{"compound": "LaRhAuSn2", "space_group": "#129", "method": "DFT-r2SCAN", "hyperbolic bandwidth [eV]": 0.00, "mean imaginary dielectric constant ε₂ due to interband transitions at wavelengths of 800 to 2500 nm": 28}
{"compound": "YPtAuZn", "space_group": "#160", "method": "DFT-r2SCAN", "hyperbolic bandwidth [eV]": 0.00, "mean imaginary dielectric constant ε₂ due to interband transitions at wavelengths of 800 to 2500 nm": 31}